Simulation summary

| Formula | Symmetry | System | Method | Remark | Result |
|---|---|---|---|---|---|
| Si | Fd-3m, No. 227 | perfect 0° (screw) dislocation, Burgers vector b = 1/2⟨110⟩, ξ = ⟨110⟩, lowest-energy core configuration among those tried, dipole supercell, d_core–core = 19 Å | r2SCAN meta-GGA | the same calculation in HSE06 missed its lab check | energy of the highest occupied state above the bulk valence band maximum, for a bulk band gap of 0.77 eV 0.17 eV; lowest unoccupied state above the bulk valence band maximum, for a bulk band gap of 0.77 eV 0.62 eV |
| SiC | F-43m | 90° Shockley partial, Burgers vector 1/6⟨112⟩, line along ⟨110⟩, glide plane (111), core structure: glide set, with the single-period reconstruction, dipole array with cores 15 Å apart | r2SCAN meta-GGA | the same calculation in HSE06 missed its lab check | HOMO position above bulk Ev, both cores considered, bulk bandgap 1.72 eV 0.54 eV; energy of the lowest empty state with respect to the top of the bulk valence band, taken over both cores, at a bulk energy gap of 1.72 eV 1.77 eV |
| GaSb | F-43m | perfect 60° dislocation, Burgers vector 1/2⟨110⟩, line along ⟨110⟩, glide plane (111), core structure: Ga core: glide set, with a 5/7 ring and a single period; Sb core: glide set, with a 5/7 ring and its core atoms paired along the line, dipole array with cores 21 Å apart | r2SCAN meta-GGA | the same calculation in HSE06 missed its lab check | HOMO position above bulk Ev, both cores considered, bulk bandgap 0.42 eV 0.11 eV; energy of the lowest empty state with respect to the top of the bulk valence band, taken over both cores, at a bulk energy gap of 0.42 eV 0.24 eV |
| ZnTe | F-43m, No. 216 | Lomer dislocation, Burgers vector b = 1/2⟨110⟩, ξ = ⟨110⟩, glide on (001), lowest-energy core configuration among those tried, dipole supercell, d_core–core = 21 Å | dielectric-dependent r²SCAN hybrid on r²SCAN geometries | the same calculation in HSE06 missed its lab check; the crystal between the cell's cores is strongly sheared | HOMO position above bulk Ev, both cores considered, bulk bandgap 2.5 eV 0.92 eV; energy of the lowest empty state with respect to the top of the bulk valence band, taken over both cores, at a bulk energy gap of 2.5 eV 1.58 eV |
| BP | F-43m, No. 216 | perfect 0° (screw) dislocation, Burgers vector 1/2⟨110⟩, line along ⟨110⟩, core structure: shuffle set, in the middle of a six-membered ring, dipole array with cores 16 Å apart | dielectric-dependent r²SCAN hybrid on r²SCAN geometries | the same calculation in HSE06 missed its lab check | energy of the highest occupied state above the bulk valence band maximum, for a bulk band gap of 2.0 eV 0.19 eV; lowest unoccupied state above the bulk valence band maximum, for a bulk band gap of 2.0 eV 1.54 eV |
| ZnSe | F-43m | Frank partial of vacancy type, Burgers vector 1/3⟨111⟩, line along ⟨110⟩, fault plane (111), lowest core structure found, dipole array with cores 17 Å apart | dielectric-dependent r²SCAN hybrid on r²SCAN geometries | the same calculation in HSE06 missed its lab check | HOMO position above bulk Ev, both cores considered, bulk bandgap 2.83 eV 0.91 eV; energy of the lowest empty state with respect to the top of the bulk valence band, taken over both cores, at a bulk energy gap of 2.83 eV 2.55 eV |
| GaP | F-43m, No. 216 | 90-degree Shockley partial, Burgers vector 1/6⟨112⟩, line along ⟨110⟩, glide plane (111), core structure: glide set, with the single-period reconstruction, dipole array with cores 19 Å apart | dielectric-dependent r²SCAN hybrid on r²SCAN geometries | the same calculation in HSE06 missed its lab check; the cell has little or no gap, so it may not be converged | HOMO position above bulk Ev, both cores considered, bulk bandgap 2.35 eV 0.63 eV; energy of the lowest empty state with respect to the top of the bulk valence band, taken over both cores, at a bulk energy gap of 2.35 eV 1.14 eV |
| InAs | F-43m | 30° Shockley partial, Burgers vector 1/6⟨112⟩, line along ⟨110⟩, glide plane (111), core structure: glide set, with its core atoms paired along the line, dipole array with cores 21 Å apart | LAK on r²SCAN geometries | the same calculation in HSE06 missed its lab check; the cell has little or no gap, so it may not be converged | HOMO position above bulk Ev, both cores considered, bulk bandgap 0.26 eV 0.30 eV; energy of the lowest empty state with respect to the top of the bulk valence band, taken over both cores, at a bulk energy gap of 0.26 eV 0.33 eV |
| AlP | F-43m, No. 216 | interstitial Frank partial, Burgers vector b = 1/3⟨111⟩, dislocation line ∥ ⟨110⟩, stacking fault plane (111), most stable core found, periodic dipole array, core–core distance 19 Å | r2SCAN meta-GGA | the same calculation in HSE06 missed its lab check | HOMO position above bulk Ev, both cores considered, bulk bandgap 1.92 eV 1.14 eV; energy of the lowest empty state with respect to the top of the bulk valence band, taken over both cores, at a bulk energy gap of 1.92 eV 1.40 eV |
| InN | P63mc | perfect basal screw dislocation, Burgers vector 1/3⟨11-20⟩, line along ⟨11-20⟩, core structure: shuffle set, in the middle of a six-membered ring, dipole array with cores 17 Å apart | r2SCAN meta-GGA | the same calculation in HSE06 missed its lab check; the cell has little or no gap, so it may not be converged; bands overlap or are partly filled | energy of the highest occupied state above the bulk valence band maximum, for a bulk band gap of 0.08 eV 0.11 eV; lowest unoccupied state above the bulk valence band maximum, for a bulk band gap of 0.08 eV 0.09 eV |
| GaAs | F-43m, No. 216 | perfect 0° (screw) dislocation, Burgers vector 1/2⟨110⟩, line along ⟨110⟩, core structure: shuffle set, in the middle of a six-membered ring, dipole array with cores 20 Å apart | HSE06 on r²SCAN geometries | this method missed its lab check | energy of the highest occupied state above the bulk valence band maximum, for a bulk band gap of 1.36 eV 0.18 eV; lowest unoccupied state above the bulk valence band maximum, for a bulk band gap of 1.36 eV 1.06 eV |
| GaN | P6_3mc, No. 186 | c-type threading dislocation, Burgers vector [0001], line along [0001], core structure: double 6 ring, with bonds between like atoms, dipole array with cores 19 Å apart | dielectric-dependent r²SCAN hybrid on r²SCAN geometries | the same calculation in HSE06 missed its lab check | energy of the highest occupied state above the bulk valence band maximum, for a bulk band gap of 3.7 eV 1.22 eV; lowest unoccupied state above the bulk valence band maximum, for a bulk band gap of 3.7 eV 3.54 eV |